{"formula": "zinc-blende GaP", "sg": "F-43m", "case": "S on P's site next to Zn on Ga's site, charge 0, atom: Zn with 3 P at 2.33 Å and 1 S at 2.49 Å, part of the defect", "xc": "HSE06 ΔSCF on r2SCAN geometries", "remark": "such values missed their lab check, which had only other elements; one k-point can split like atoms by about 0.3 eV", "Zn 2p XPS chemical shift vs. Zn on the Ga site (q = -1) [eV]": 0.62}
{"formula": "m-HfO2", "case": "Al–Nb complex (AlHf–NbHf), most stable geometry for each charge state", "xc": "HSE06 hybrid DFT", "remark": "not checked against measurements", "relaxation volume at charge -1, Fermi level at the top of the valence band [Å³]": -6.0, "relaxation volume ΔV_rel of the -1 charge state, Fermi energy at the conduction band edge [Å³]": -6.0}
{"formula": "SiF adsorbed on Si-terminated ZrSi2(021) (axes c < a < b)", "xc": "rev-vdW-DF2", "remark": "this method missed its lab check", "formation energy (gas-phase references: HF, SiH4, H2) [eV]": -1.96}
{"formula": "hydroxylated wurtzite ZnO(0001) (5.6 bridging OH/nm²)", "case": "Cl atom (in Cl2HSi; bonded to Si; Cl-Si 2.04 Å) of reacted SiHCl3 (split into Cl2HSi (on O) and Cl (on Zn)), 0.92 nm⁻² coverage", "xc": "r2SCAN+rVV10", "remark": "the slab has an unscreened polarization field; other products may be lower", "vertical position with respect to the top non-H surface atom prior to adsorption [Å]": 3.6}
{"formula": "β-Si3N4(0001) with 6.0 OH and 6.0 NH per nm²", "case": "etch step (*N)2(*NH)Si(OH) + HF(g) + NH3(g) → (*N)2(*NH)SiF + H2O(g) + NH3(g) (HF replacing OH, with NH3 as the proton's relay), 1.50 nm² cell", "xc": "r2SCAN+rVV10", "remark": "not checked against measurements; a proton is already shared or passed in the adsorbed state; the surface is metastable, as it has a lower form", "ΔE_ads of the co-adsorbed reactant pair (negative if favorable) [eV]": -1.58}
{"formula": "gas-phase dissociative electron attachment e⁻ + SbMe2Ph → SbMe2⁻ + Ph", "xc": "r2SCAN-D4//ωB97X-D3(BJ)", "remark": "not checked against measurements", "thermochemical reaction threshold ΔE(0 K) [eV]": 1.94}
{"formula": "indium gallium oxide (amorphous, 3 In per 1 Ga)", "case": "O atom (bonded to 4 In; 3.73 Å from the defect) at an O vacancy (charge +2; the missing O was bonded to 4 In; nearest metals In at 2.5 Å, In at 2.6 Å, In at 2.7 Å, In at 2.8 Å and Ga at 2.9 Å)", "xc": "r2SCAN meta-GGA", "remark": "such values missed their lab check; a learned potential made the glass", "NQCC C_Q for ¹⁷O [MHz]": 2.29, "asymmetry parameter η of the electric field gradient tensor": 0.53}
{"formula": "amorphous Si2N2O with NH2, OH and NH surface densities of 1.7, 3.4 and 3.4 nm⁻², respectively", "case": "etch step (*NH)2(*O)Si(OH) + HCl(g) → (*NH)2SiCl(OH) + *OH (HCl breaking the Si-O back bond), reacting Si: initial d(Si-O) = 1.62, 1.66 Å, d(Si-N) = 1.70, 1.73 Å, 1.66 Å bond broken, 1.18 nm² supercell", "xc": "HSE06-D3(BJ)//r2SCAN+rVV10", "remark": "r2SCAN+rVV10 missed its lab check on barriers; a higher saddle may lie on the way; its edge-sharing tetrahedra may be unusually reactive; one patch of a glass that a learned potential made; one site of one small amorphous model; the saddle covers only a later part of the step; the surface is metastable, as it has a lower form", "barrier height relative to the separated reactants [eV]": 1.02}
{"formula": "BPSG dielectric containing three boron and two phosphorus atoms per 14 silicon atoms (represented by Si28B6P4O75)", "case": "reaction Si-O + HCl → Si-Cl + H-O of one molecule with one Si-O bond, one site chosen for a low-lying TS, d(Si–O) = 1.62 Å, ∠Si–O–Si = 137°, 4 O on the attacked Si, 2 Si on the leaving O", "xc": "PBE0-D3(BJ) on r2SCAN+rVV10 geometries", "remark": "barely checked against measurements; the glass is a bond-switching model; probably about 0.2 eV too low, to judge by coupled cluster on molecules; a higher saddle may lie on the way", "transition-state energy relative to the gas-phase molecule and pristine glass [eV]": 0.82, "energy barrier relative to the most stable pre-reaction complex at the bond [eV]": 1.37}
{"formula": "Ge-Ge bond rupture of GeH-Ge under attack by OH⁻ in aqueous solution, at a corner of a ten-atom cage of germanium with H caps, as on a (111) face (cluster model)", "case": "with 3 extra water molecules treated explicitly, 1 mol L⁻¹ etchant, direct pathway involving no adduct", "xc": "LC-ωPBE-D3(BJ)/SMD//B3LYP-D4", "remark": "this method missed its lab check", "complexation free energy at 25 °C (reactant complex minus separated reactants) [kJ/mol]": 25.1, "ΔG(separated reactants → intermediate) at 25 °C, with the bond cleaved and a new substituent on the central atom [kJ/mol]": 111.7, "Gibbs free energy of the second transition state (H transfer) relative to the separated reactants at 25 °C [kJ/mol]": 139.4, "G(product complex) − G(separated reactants) at 25 °C [kJ/mol]": 53.8}
{"formula": "In-site-doped InAs (F-43m) with 2.8×10²⁰ Hg atoms per cm³ (1.56% of that sublattice)", "case": "periodic doping, neutral charge state, lattice vectors held at pristine r2SCAN+rVV10 values, SOC off", "xc": "TASK on r2SCAN geometries", "remark": "not checked against measurements", "ΔE_VBM (doped minus undoped, host cores aligned) [eV]": 0.074, "band-unfolding weight of the VBM state [%]": 92, "mercury character of the valence band edge [%]": 2.9, "shift of the conduction band minimum on doping, referenced to the host atomic cores [eV]": 0.017, "unfolded weight at the conduction band edge Ec [%]": 100, "Hg share of the CB edge [%]": 0.8}
{"formula": "excess hydrogen atom in a-TaC", "case": "average over simulation cells, zero-point energy not included", "xc": "RPBE on rescaled r2SCAN geometries", "remark": "not checked against measurements; for H in metallic glasses such barriers are mostly above the measured ones; a learned potential made the glass", "activation energy of permeability (per atom, from H2 gas) [eV]": 1.21}
{"formula": "Rh", "sg": "Fm-3m, cubic", "case": "cleavage along a (111) plane decorated with O interstitials, O coverage 4.0 atoms nm⁻² or 1 per 4 primitive 1×1 cells, no net cell charge, cleavage through a 2.19 Å interlayer gap", "xc": "r2SCAN meta-GGA", "remark": "not checked against measurements; r2SCAN probably overstates the clean faces' magnetism", "change in unrelaxed cleavage energy per O atom with respect to the pristine crystal [eV]": -2.41, "ideal cleavage strength (rigid separation) [GPa]": 26.5, "change in peak cohesive stress (σ_max − σ_max,pure)/σ_max,pure [%]": -23.1}
{"formula": "NiSi", "sg": "Pnma, orthorhombic", "case": "titanium atoms randomly occupying nickel lattice sites, concentration 12% on the nickel sublattice, 6.2 per 100 sites overall", "xc": "DFT (PBEsol)", "remark": "a cell changed shape, which a film might not allow", "mass per unit volume [g/cm^3]": 5.76, "ΔV/V0 vs. the defect-free crystal with equal site count (uncertainty ≥ 0.5 percentage points) [%]": 4.1}
{"formula": "α-cristobalite SiO2(101) with 4.9 single silanols per nm²", "case": "Al atom (in CH6AlN2; bonded to N and C, and to 2 O of the surface) of the adsorbed product of the step O-AlMe2* + N2H4 → O-AlMe(NHNH2)* + CH4 (earlier: AlMe3 monomer binds at O-H and loses Me as CH4), coverage 0.61 per nm²", "xc": "HSE06 ΔSCF on r2SCAN+rVV10 geometries", "remark": "its lab check passed, but had no case like this; its calibration, in a metal, may not carry over; the product may have lower forms", "binding energy Eb of the aluminum 2p3/2 level with respect to the vacuum level of the surface without adsorbates (calibrated to one measured line) [eV]": 79.57}
{"formula": "amorphous fluorinated silicon oxide (SiOF) with 7 at.% fluorine (simulation cell Si36F8O68)", "case": "reaction Si-O + HBr → Si-Br + H-O of one molecule with one Si-O bond, one 1.62 Å Si-O bond singled out for a low TS, attacked Si center bearing 1 F and 3 O, outgoing O attached to 2 Si with its other bond 133° from the one that breaks", "xc": "r2SCAN on r2SCAN+rVV10 geometries", "remark": "not checked against measurements; the glass is a bond-switching model", "energy of the pre-reaction complex relative to the gas-phase molecule and the bare glass [eV]": -0.07}
{"formula": "gas-phase TS for protolytic formation of Ti(HCOO)Cl3 from Ti(CH3)Cl3 and HCOOH with release of CH4", "case": "singlet reaction channel", "xc": "ωB97X-D3(BJ)", "forming H–C bond length [Å]": 1.44, "MBO of the forming H–C bond": 0.37}
{"formula": "SiH3CH3* dissociation into SiH2CH3* and H* on Si-terminated TaSi2(10-12) with 15.7 preadsorbed F atoms per nm²", "case": "surface cell area 1.53 nm²", "xc": "rev-vdW-DF2", "remark": "the layer has a lower arrangement that the search missed; the surface itself rearranges; counts from the reactant's rearranged layer; the search may have missed a lower arrangement of the layer; may include a further rebuilding of the surface", "r(Si···H) of the scissile bond in the transition structure [Å]": 1.90, "magnitude of the TS imaginary frequency with the slab atoms held fixed [cm-1]": 162, "q_ads(TS), net Bader charge [e]": -0.10, "ZPE(TS) − ZPE(reactant state) [eV]": -0.03}
{"formula": "hydroxylated anatase TiO2(001) surface (4.7 terminal OH/nm²)", "case": "C atom (in C6H16N2Ti; bonded to 3 H and N; 2.3 Å above the adsorbate-free surface's top heavy atom) of the adsorbed product of the step O-H* + O-Ti(NEtMe)3* → (O)2Ti(NEtMe)2* + HNEtMe (earlier: Ti(NEtMe)4 binds at O-H and loses NEtMe as HNEtMe), 0.78 nm⁻² coverage", "xc": "r2SCAN ΔSCF on r2SCAN+rVV10 geometries", "remark": "its lab check passed, but had no case like this; the real surface's full reconstruction is left out; the product may have lower forms", "binding energy Eb of the carbon 1s level with respect to the vacuum level of the surface without adsorbates (calibrated to one measured line) [eV]": 291.04}
{"formula": "amorphous oxide with a metal composition of In:Ga:Zn = 5:1:6", "case": "Ga atom (bonded to 4 O; 2.55 Å from the defect) at interstitial H (charge +1; as a hydroxyl; nearest metals Zn at 2.4 Å, Ga at 2.5 Å, In at 2.7 Å, In at 2.7 Å and In at 3.0 Å)", "xc": "r2SCAN meta-GGA", "remark": "not checked against measurements; a learned potential made the glass; includes a lasting rearrangement of the glass; without the cell's charged background, about 0.2 eV higher per unit of positive charge; with the core hole its sign may differ", "Ga 1s binding energy shift in the initial-state approximation, relative to the Ga mean in the pristine film [eV]": -0.01, "initial-state chemical shift of the Ga 1s XPS binding energy from the same atom's defect-free value [eV]": 0.01}
{"formula": "4H-SiC", "sg": "P6_3mc, hexagonal", "case": "S–S complex (SC–SC), 4H phase, S = 1/2 center at the C h site and C k site, net charge +1 e, local symmetry close to Cs", "xc": "DD-PBE0 on HSE06 geometries", "total net spin on carbon atoms [electrons]": 0.29, "total net spin on sulfur atoms [electrons]": 0.02, "total net spin on silicon atoms [electrons]": 0.69}
{"formula": "ZnTe (F-43m) with Ga on 6.25% of the Zn sites (1.1×10²¹ cm⁻³)", "case": "periodic array of neutral dopants, at the undoped r2SCAN+rVV10 lattice, no spin-orbit coupling", "xc": "HSE06 on r2SCAN geometries", "remark": "not checked against measurements; its carriers are neither clearly free nor bound", "energy separation of the L valley from the lowest conduction band minimum in the undoped crystal [eV]": 0.398}
{"formula": "reaction MoH2Cp2* + H* → MoH2(Cp)* + CpH* on Si-terminated tetragonal MoSi2(112) precovered with 7.3 H per nm²", "case": "surface cell area 1.65 nm²", "xc": "optB88-vdW//rev-vdW-DF2", "remark": "the same calculation in rev-vdW-DF2 missed its lab check on clean surfaces' barriers; the surface itself rearranges; the path may rise further; only an estimate, as no saddle converged", "activation barrier with respect to the separately adsorbed reactants [eV]": 1.62}
{"formula": "amorphous oxide with a metal composition of In:Ga:Zn = 1:1:2", "case": "O atom (bonded to 1 In and 2 Zn; 3.53 Å from the defect) at an O vacancy (charge 0; the missing O was bonded to 2 In, 1 Ga and 1 Zn; nearest metals Ga at 1.6 Å, In at 1.9 Å, Zn at 2.3 Å, In at 2.7 Å and Ga at 3.0 Å)", "xc": "r2SCAN meta-GGA", "remark": "not checked against measurements; a learned potential made the glass; includes a lasting rearrangement of the glass; with the core hole its sign may differ", "O 1s binding energy shift in the initial-state approximation, relative to the O mean in the pristine film [eV]": -0.52, "initial-state chemical shift of the O 1s XPS binding energy from the same atom's defect-free value [eV]": 0.01}
{"formula": "WN", "sg": "Pm-3m, cubic", "case": "Br at an interstitial site (Br_i), Br on the N site with the host atom pushed off it, p(Br2) = 1 bar, assuming no compound formation", "xc": "r2SCAN meta-GGA", "remark": "not checked against measurements; the lowest interstitial has a host atom off its site, which may take a high barrier to reach; in the undisturbed crystal it would dissolve less, bind to vacancies much more strongly and perhaps move faster; the small cell strains the interstitial, raising its energy", "common logarithm of the equilibrium Br-to-host atom ratio in solid solution at 100 °C": -76.0, "common logarithm of the equilibrium Br-to-host atom ratio in solid solution at 400 °C": -43.9, "common logarithm of the equilibrium Br-to-host atom ratio in solid solution at 800 °C": -29.0}
{"formula": "GaAs", "sg": "F-43m, cubic", "case": "H_i at the core of the undissociated screw dislocation, Burgers vector 1/2⟨110⟩, line along ⟨110⟩, core structure: glide set, reconstructed with a double period, one defect per 16.0 Å of line", "xc": "HSE06 on r2SCAN geometries", "remark": "not checked against measurements", "thermodynamically stable defect charge state at the core, midgap Fermi level [e]": 1, "stable q (bulk site, EF − EV = Eg/2) [e]": 1, "core-site defect level (+1/-1) above bulk Ev [eV]": 0.84, "charge transition level ε(+1/-1) in the bulk, relative to the VBM [eV]": 0.92}
{"formula": "Mo(CO)6 on NH2/H-terminated Si(100)-(2×1), one of each per dimer, with the NH2 groups all on one side of the dimer row", "case": "coverage 0.85 × 10¹⁴ cm⁻², molecular state", "xc": "r2SCAN+rVV10", "Q_Bader(adsorbate), net [e]": -0.07, "E_vac(after adsorption) − E_vac(before adsorption) [eV]": 0.00}
{"formula": "VN", "sg": "P-6m2, hexagonal", "case": "vacancy-assisted Nb migration, occupying the V lattice site, associated with a missing V atom", "xc": "PBEsol on r2SCAN geometries", "remark": "not checked against measurements; activation energies built on it missed their lab check", "migration energy in the (001) plane [eV]": 3.05, "upper bound on the migration barrier for three-dimensional diffusion [eV]": 3.32, "maximum saddle-point energy of the dopant-moving jumps, with the lowest dopant–vacancy pair as zero [eV]": 3.05}
{"formula": "C", "sg": "Fd-3m, cubic", "case": "Fe at an interstitial site (Fe_i), q = +2, no scattering by free electrons or holes", "xc": "HSE06 (partly with r2SCAN force constants) + T-matrix and Boltzmann transport", "remark": "the same calculation in r2SCAN missed its lab check on dopants that give free carriers; rough, as it's largely extrapolated to long waves; from a small supercell, whose images affect the defect strongly", "phononic thermal conductivity at 300 K with 1 × 10²¹ defects per cubic centimetre [W/(m·K)]": 77.9}
{"formula": "reaction MoO(acac)2(OH)* + H* → MoO(acac)2* + H2O* on Mo(111)", "case": "acac: acetylacetonate", "xc": "rev-vdW-DF2", "remark": "this method puts whole depositions too far uphill; close to its periodic image, so may depend on the cell's size", "reaction energy with each species adsorbed separately [eV]": 1.15}
{"formula": "beta-Ga2O3", "sg": "C2/m, monoclinic", "case": "Ca–vacancy complex (CaGa–VGa), 4-fold O-coordinated Ga site (mean distance 1.84 Å) and 4-fold O-coordinated Ga site (mean distance 1.84 Å), total magnetic moment 4 μB for q = +2 and 3 μB for q = +1, metastable configuration for q = +1", "xc": "DD-r2SCAN", "remark": "it has rearranged away from the named sites; one charge is never the lowest (negative U); the same atoms are lower as another defect; the spin is unsure; such barriers missed their lab check, and real ones can be far lower", "electron capture barrier from Marcus theory (initial charge state +2) [eV]": 1.16}
{"formula": "wurtzite AlN", "sg": "P63mc", "case": "Ca on Al's site next to S on N's site, charge 0", "xc": "r2SCAN meta-GGA", "remark": "such values missed their lab check", "initial-state N 1s core-level shift (CLS) in binding energy vs. pristine bulk, mean over 3 atoms 2.6 Å from the defect centre [eV]": -1.09, "initial-state N 1s BE shift vs. pristine bulk (one atom, 3.8 Å from defect center) [eV]": 0.47, "initial-state N 1s core-level shift (CLS) in binding energy vs. pristine bulk, mean over 3 atoms 4.1 Å from the defect centre [eV]": 0.15}